Simulation summary

Within transition-state theory on r2SCAN+rVV10, the reaction Zn-O + H2 → Zn-H + H-O of one molecule with one Zn-O bond in amorphous InGaZnO4 (at one 2.05 Å bond picked for a low transition state, with the attacked Zn bonded to 4 O, and the leaving O to 2 Ga and 2 Zn at angles of 99°, 113° and 126° to the bond) (remark: not checked against measurements; a learned potential made the glass; other bonds change too; reducing the cations instead may be far more favourable; no tunnelling or back reaction) is found to have a common logarithm of the preexponential factor A in s⁻¹ (T = 25 °C, zero-point contribution included) of 12.5, a common logarithm of the preexponential factor A in s⁻¹ (T = 400 °C, zero-point contribution included) of 12.2 and a common logarithm of the preexponential factor A in s⁻¹ (T = 900 °C, zero-point contribution included) of 12.0.

Within DD-RSH-CAM, Fe on Mg's site in Mg3CdTe4 (P-43m) (an ordered alloy) (remark: this method missed its lab check on levels) is found to have a zero-phonon line (ZPL) for electron capture at q = +1 of 3.07 eV, a Franck-Condon shift d_FC for capture of an electron by a center of charge +1 of 0.27 eV, a ⟨ħω⟩ (e⁻ capture, initial q = +1) of 24 meV, a HR factor S, lower limit (e⁻ capture, charge state +1) of 11.2, a classical activation energy for non-radiative electron capture by a centre of charge +1 of 7.15 eV and a PL band maximum ħω_max for radiative capture of a CBM electron in charge state +1 of 2.80 eV.